First-principles data

According to r2SCAN, an O atom (bonded to 1 In and 3 Zn; 2.46 Å from the defect) at an O vacancy holding two H (charge +2; as one H on metal and a hydroxyl; the missing O was bonded to 3 In; nearest metals In at 2.1 Å, In at 2.5 Å, Zn at 2.8 Å, In at 2.9 Å and Zn at 3.4 Å) in a-In–Ga–Zn–O with cation ratio In:Ga:Zn = 4:2:3 (remark: such values missed their lab check; a learned potential made the glass) has a ¹⁷O C_Q of 3.49 MHz and a η_Q of 0.89.

At the LAK on r2SCAN geometries level, an O atom (bonded to 2 Ga and 1 Zn; 3.86 Å from the defect) at an O vacancy holding two H (charge +2; as one H on metal and a hydroxyl; the missing O was bonded to 2 In and 2 Zn; nearest metals Zn at 1.9 Å, Zn at 2.0 Å, In at 2.3 Å, In at 2.7 Å and Ga at 3.5 Å) in low-density a-InGaZnO₄ model with ρ = 5.24 g·cm⁻³ (remark: such values missed their lab check; a learned potential made the glass) shows a ¹⁷O C_Q of 5.35 MHz.

According to HSE06 on r2SCAN geometries, an O atom (bonded to 2 In, 1 Ga and 1 Zn at 1.83 to 2.49 Å) in a-In–Ga–Zn–O with cation ratio In:Ga:Zn = 3:1:2 (defect-free, quenched sample 3) (remark: such values missed their lab check; a learned potential made the glass) has a ¹⁷O C_Q of 3.65 MHz.

According to HSE06 on r2SCAN geometries, an O atom (bonded to 2 In and 1 Ga at 1.83 to 2.21 Å) in amorphous In-Ga-Zn oxide (In:Ga:Zn = 1:1:2) (defect-free, quenched sample 6) (remark: such values missed their lab check; a learned potential made the glass) has a ¹⁷O C_Q of 5.90 MHz.

According to LAK on r2SCAN geometries, an O atom (bonded to 2 Ga and 2 Zn; 3.24 Å from the defect) at an O vacancy (charge +2; the missing O was bonded to 4 Zn; nearest metals Zn at 2.4 Å, Zn at 2.5 Å, Zn at 2.5 Å, Zn at 2.7 Å and Zn at 3.6 Å) in amorphous gallium-zinc oxide (1:5 Ga:Zn) (remark: such values missed their lab check; a learned potential made the glass) has a ¹⁷O C_Q of 2.91 MHz.